Computed values

Ni₃Pt₇ intermetallic (space group C2/m, monoclinic), neutral vacant Ni site (Va(Ni)); DFT (r2SCAN); change of the net moment by a vacancy: -1.57 μB
cesium palladium selenide (CsPdSe) (space group P2₁/c, monoclinic), neutral vacant Se site (Va(Se)); DFT (r2SCAN); change of the net moment by a vacancy: 1.94 μB
scandium gallium sulfide (Sc₄GaS₂) (space group Cmcm, orthorhombic), neutral vacant S site (Va(S)); DFT (r2SCAN); change of the net moment by a vacancy: 0.00 μB
ScGeSe3 (space group P-31m), neutral Se vacancy; r²SCAN+rVV10; change of the net moment by a vacancy: 0.00 μB
MgO2 (space group Pa-3), neutral Mg vacancy; DFT (r2SCAN); change of the net moment by a vacancy: 2 μB
BiGaO3 (space group Pcca), neutral Ga vacancy; DFT (r2SCAN); change of the net moment by a vacancy: 1 μB
magnesium hafnium selenide (MgHfSe₃) (space group R-3, rhombohedral), neutral vacant Se site (Va(Se)); DFT (r2SCAN); change of the net moment by a vacancy: 0.00 μB
chalcopyrite AgInTe₂, neutral vacant In site (Va(In)); r²SCAN+rVV10; change of the net moment by a vacancy: 0.00 μB
titanium tungsten nitride (Ti₂W₇N₁₀) (space group I4/mmm, tetragonal), neutral vacant N site (Va(N)); DFT (r2SCAN); change of the net moment by a vacancy: 0.00 μB
lead nickel oxide (PbNi₃₇O₃₈) (space group R-3, rhombohedral), neutral vacant Ni site (Va(Ni)); r²SCAN+U; change of the net moment by a vacancy: 2 μB
MgCuSn₂SiAs₅ (space group P1, triclinic), neutral vacant Cu site (Va(Cu)); DFT (r2SCAN); change of the net moment by a vacancy: 0.00 μB
tungsten molybdenum gallium boride (WMoGa₂B₂) (space group Pmmn, orthorhombic), neutral vacant Ga site (Va(Ga)); DFT (r2SCAN); change of the net moment by a vacancy: 0.00 μB
Tm₅SiS₅ (space group C2/m, monoclinic), neutral vacant S site (Va(S)); DFT (r2SCAN) (remark: 4f moments left out); change of the net moment by a vacancy: 0.00 μB
barium copper scandium sulfide (BaCuScS₃) (space group Cmcm, orthorhombic), neutral vacant S site (Va(S)); DFT (r2SCAN); change of the net moment by a vacancy: 0.00 μB
Mn₇Ni₅Al₄ intermetallic (space group P-43m, cubic), neutral vacant Mn site (Va(Mn)); DFT (r2SCAN); change of the net moment by a vacancy: 4.14 μB
sodium indium sulfide (NaInS₂) (space group R-3m, rhombohedral), neutral vacant In site (Va(In)); r²SCAN+rVV10; change of the net moment by a vacancy: 1 μB
zirconium niobium carbide (Zr₃NbC₄) (space group R-3m, rhombohedral), neutral vacant C site (Va(C)); DFT (r2SCAN); change of the net moment by a vacancy: 0.00 μB
Sr2CoRuO6 (space group C2/m), neutral O vacancy; DFT (r2SCAN); change of the net moment by a vacancy: 0.00 μB
LiBN (space group Immm, orthorhombic), neutral vacant B site (Va(B)); r²SCAN+rVV10; change of the net moment by a vacancy: 0.00 μB
NaBiS2 (space group C2/c), neutral Bi vacancy; r²SCAN+rVV10; change of the net moment by a vacancy: 0.72 μB
mercury zinc telluride (HgZnTe₂) (space group I-42d, tetragonal), neutral vacant Zn site (Va(Zn)); r²SCAN+rVV10; change of the net moment by a vacancy: 0.00 μB
silver iridium oxide (Ag₄Ir₆O₁₉) (space group Imm2, orthorhombic), neutral vacant O site (Va(O)); DFT (r2SCAN); change of the net moment by a vacancy: 1.43 μB
cubic Y₂O₃ (space group Ia-3, cubic), neutral vacant O site (Va(O)); DFT (r2SCAN); change of the net moment by a vacancy: 0.00 μB
strontium palladium selenide (SrPd₃Se₄) (space group Pm-3n, cubic), neutral vacant Se site (Va(Se)); DFT (r2SCAN); change of the net moment by a vacancy: 0.00 μB
Mg2GeSiN4 (space group Pmn21), neutral N vacancy; DFT (r2SCAN); change of the net moment by a vacancy: 1 μB
zirconium niobium carbide (ZrNb₂C₂) (space group C2/m, monoclinic), neutral vacant C site (Va(C)); DFT (r2SCAN); change of the net moment by a vacancy: 0.00 μB
KBaPdTaO6 (space group F-43m), neutral O vacancy; r²SCAN+rVV10; change of the net moment by a vacancy: 0.00 μB
Sc2V2C3 (space group C2/m), neutral C vacancy; DFT (r2SCAN); change of the net moment by a vacancy: 0.00 μB
Ca2AuSi3 (space group Fmmm), neutral Ca vacancy; DFT (r2SCAN); change of the net moment by a vacancy: 0.00 μB
Li₂MgHfZrN₄ (space group P3m1, trigonal), neutral vacant N site (Va(N)); DFT (r2SCAN); change of the net moment by a vacancy: 0.00 μB
double perovskite Ca₂LuSbO₆, neutral vacant O site (Va(O)); DFT (r2SCAN); change of the net moment by a vacancy: 0.00 μB
calcium indium nitride (CaInN) (space group Pmma, orthorhombic), neutral vacant N site (Va(N)); DFT (r2SCAN); change of the net moment by a vacancy: 0.00 μB